DFT-PBEsol gives the Si_Al defect in Y2Cu3Zn4Al (P-4m2) (1-in-4 replacement) an energy of substitution of -0.10 eV.

DFT (LDA) predicts that the Ge_As defect (next to 4 Al) in Ga3Al2As3Sb2 (C2) (1-in-9 replacement) has a calculated occupied-unoccupied gap of 0.000 eV.

vdW-DF3-opt1 gives a (100)-oriented surface of CaZrIr2Al (I-4m2) (8.4 Å slab) an average DOS within approximately ±0.2 eV of the Fermi level of 0.551 states/eV per atom.

hybrid DFT (HSE06) gives Ru substituting for Rh (next to 12 Rh) in TaRh7 (Fm-3m) (1 in 28) (remark: doubtful: it includes the strain energy of another functional's geometry) an energy of substitution of -0.18 eV.

HISS predicts that a (001)-oriented surface of ScGaO3 (C2/c) (5.3 Å slab) has a calculated Eg^dir of 5.634 eV.

HISS gives the Cu_Pd defect (next to 4 Co, 5 Ni and 3 Pd) in Co2Pd3Ni3 (Cm) (1-in-9 replacement) (remark: doubtful: the cells may be in different spin or electronic states, so their differences needn't come from the stated change) an average DOS within approximately ±0.4 eV of the Fermi level of 0.251 states/eV per atom, a DOS spin polarization near EF of -15.21 %, a net spin magnetization integrated over the cell of 21.14 μ_B and a largest local spin magnetic moment μ_spin of 2.061 μ_B.

hybrid DFT (HSE06) gives a (100)-oriented surface of scheelite-type RbO4I (9.0 Å slab) (remark: doubtful: two programs disagree under PBEsol) a calculated Eg^dir of 4.149 eV.

DFT-PBEsol gives Ta2Mo2Si2BC5 (Cm) (near configuration) (remark: doubtful: the cells may differ in a second way, such as a distortion that only some of them made, so their differences needn't come from the stated change) a defect pairing energy (negative when pairing is favourable) of -6.455 eV.